First-principles data

Formula; Space group; Functional; Remark; Energy of mixing from Sc2Si2O7 and In2Si2O7 in the C2/m structure [meV/atom]
ScInSi2O7; C2; HSEsol; doubtful: it includes the strain energy of another functional's geometry; 3.898